Calculated properties

AuNiPt4 (space group P4/mmm), (110)-oriented surface, 7.8 Å thin film by WC => electronic DOS in a window of about ±0.2 eV centered on the Fermi energy 1.434 states/eV per atom, spin polarization P close to the Fermi level -28.58 %, maximum local spin moment 0.831 μB
CaSi3 (space group I4/mmm), Bi on the Si site (site 2 of 2), 1/48 substitution by r2SCAN => substitutional energy 0.8 eV
LiO8Sb3 (space group P2_1/c), neutral vacancy on the Li sublattice, 48-site supercell, all Δμ = 0 relative to the elemental phases by HSE06 (remark: doubtful: it includes the strain energy of another functional's geometry) => energy of formation 7.2 eV
ordered Mg0.25Cd0.25Zn0.5Te (space group Pm), As on the Te site (next to 1 Cd, 2 Mg and 1 Zn), doped with 25% arsenic by HSE06 => computed largest energy gap near the Fermi level 1.751 eV, computed E_LUMO − E_HOMO 0.000 eV
MgO (space group Fm-3m), Au substituting for Mg, 1 in 16 by r2SCAN => net μ_spin per cell 0.999 μB, maximum local spin moment 0.522 μB
AgHfPd6 (space group P4/mmm), Mg on the Ag site, 1/4 substitution by r2SCAN => electronic DOS in a window of about ±0.4 eV centered on the Fermi energy 0.713 states/eV per atom
GaGeMn (space group P4/nmm), Sb on the Ge site, 1/8 substitution by HSE06 => substitutional energy 0.2 eV
bixbyite O3V2 by r²SCAN+rVV10 (remark: doubtful: it includes the strain energy of another functional's geometry) => heat of formation -2.7 eV per atom; vs experiment: O3V2 (R-3c): formation enthalpy = -296 kcal/mol (298 K)
NiAs-type TeZr by HSE06 => computed bandgap 0.0 eV
CuAl2-type FeGe2, Co on the Fe site, 1/8 substitution by HSE06 (remark: doubtful) => substitutional energy -0.4 eV
In2O5Sn (space group Cmcm), (001)-oriented surface, 5.2 Å thin film by PBEsol => surface energy 1.3 J m-2
ordered Mg0.375Zn0.625S0.625Te0.375 (space group P3m1), Ga on the Zn site (site 5 of 5), 1/15 substitution by BEEF-vdW (remark: doubtful: the moment doesn't fit the electron count, so bands are partly filled on this k-mesh) => net μ_spin per cell 0.872 μB, maximum local spin moment 0.166 μB
F6GaY (space group Fm-3m) by HISS => computed smallest direct gap 10.20 eV
Y10Sn3As3 (space group P-62m), neutral O interstitial, 32-atom cell by HSE06 => electronic DOS in a window of about ±0.4 eV centered on the Fermi energy 0.534 states/eV per atom
Al2InNP2 (space group I-4m2), (100)-oriented surface, 9.4 Å thin film by HSE06 => E_vac − E_VBM 5.2 eV
c-BN by DD-RSH-CAM => computed largest energy gap near the Fermi level 6.758 eV, computed E_LUMO − E_HOMO 6.758 eV; vs experiment: band gap = 6.4 eV (zincblende, 300 K)